Calculated properties

Q: What does r²SCAN give for a 2D sheet of BiAs₃Se₃Te₃ (remark: doubtful)?
A: The electron effective mass m* is 0.13 m_e.

Q: What does LDA give for Ga₂Al₃NAs₄ (I4̄m2)?
A: The electron effective mass m* is 0.05 m_e.

Task: estimate the GFN1-xTB (tight binding) result for ordered Ge₀.₂₅Si₀.₇₅C (P3m1).
Answer: electron effective mass m* 0.60 m_e

Q: What does r²SCAN give for BiAlO₃ (R3m) ((0001) in-plane biaxial strain of +1.5%)?
A: The electron effective mass m* is 0.33 m_e.

Q: What does GGA-PBE give for BaSnN2C2S2Cl2 (Pm) (+0.8% biaxial strain in the (001) plane)?
A: The electron effective mass m* is 0.87 m_e.

Task: estimate the GGA-PBEsol result for SnGeSiN₄ (Cm).
Answer: electron effective mass m* 0.28 m_e

Task: estimate the LAK result for ordered In₀.₄Al₀.₆As (R3m).
Answer: electron effective mass m* 0.10 m_e

Q: What does GGA-PBEsol give for Sr₂AlTaO₆ (P4/mmm) (remark: doubtful)?
A: The electron effective mass m* is 0.40 m_e.

Task: estimate the GGA-PBEsol result for CdZnTe2 (P3m1).
Answer: electron effective mass m* 0.07 m_e

Task: estimate the GGA-PBE result for Ca₂ZrTiO₆ (Amm2) (in the Sr₂ZrTiO₆ lattice).
Answer: electron effective mass m* 0.79 m_e

Task: estimate the GGA-PBEsol result for ordered Ga₀.₂₅Al₀.₇₅N (Cm) ((001) in-plane biaxial strain of -2.25%).
Answer: electron effective mass m* 0.28 m_e

Q: What does r²SCAN give for MoSeTe (Pm)?
A: The electron effective mass m* is 0.67 m_e.